Formula	Symmetry	Case	Functional	Result
Li3FeN2	Ibam	+2.4% uniaxial strain along [010]	PBEsol	longest N–neighbour distance in the first coordination sphere 2.165 Å; average transverse strain -0.161 %
Ta8CN7	Pm, #6	+1.5% uniaxial strain along [100]	r²SCAN	longest N–neighbour distance in the first coordination sphere 2.144 Å; average transverse strain -0.496 %
Hf2ZrTiN4	Pmm2, #25	-	PBE	longest N–neighbour distance in the first coordination sphere 2.311 Å
Sc3InN4	Cmmm	-	PBEsol	longest N–neighbour distance in the first coordination sphere 2.331 Å
Hf2Ti2CN3	Cm	+0.8% biaxial strain in the (001) plane	r²SCAN	longest N–neighbour distance in the first coordination sphere 2.259 Å; strain perpendicular to the (001) plane -0.449 %
Ti4V3MoN4	Pmm2, #25	-	PBEsol	longest N–neighbour distance in the first coordination sphere 2.096 Å
CrWN2	Pmm2, #25	+2% uniaxial strain along [010]	PBEsol	longest N–neighbour distance in the first coordination sphere 2.140 Å; average transverse strain -0.400 %
MgPbGe2N4	Cm, #8	at 8 GPa	PBE	longest N–neighbour distance in the first coordination sphere 2.105 Å; (V − V0)/V0 -7.509 %
AlB3N3P	Imm2	at 1.5 GPa	rev-vdW-DF2	longest N–neighbour distance in the first coordination sphere 1.451 Å; (V − V0)/V0 -3.319 %
InGaAl2N4	Pm	+1.5% uniaxial strain along [100]	PBEsol	longest N–neighbour distance in the first coordination sphere 2.164 Å; average transverse strain -0.323 %
Y2ScIn3N6	C2, #5	+1.6% uniaxial strain along [001]	r²SCAN	longest N–neighbour distance in the first coordination sphere 2.493 Å; average transverse strain -0.350 %
Rb4NCl	C2/m	-3.6% biaxial strain in the (001) plane	PBEsol	longest N–neighbour distance in the first coordination sphere 2.861 Å; strain perpendicular to the (001) plane 1.575 %
B2NP	C2/m, #12	at 1 GPa	PBE+D3(BJ)	longest N–neighbour distance in the first coordination sphere 1.546 Å; (V − V0)/V0 -2.917 %
Ta2NbCN2	Pm	+0.75% uniaxial strain along [010]	r²SCAN	longest N–neighbour distance in the first coordination sphere 2.206 Å; average transverse strain -0.136 %
Ga4Al4N7As	Pm	-1.6% uniaxial strain along [100]	PBE	longest N–neighbour distance in the first coordination sphere 2.030 Å; average transverse strain 0.416 %
YAl2GaN4	Cmmm, #65	+1.5% biaxial strain in the (010) plane	PBE	longest N–neighbour distance in the first coordination sphere 2.303 Å; strain perpendicular to the (010) plane -1.561 %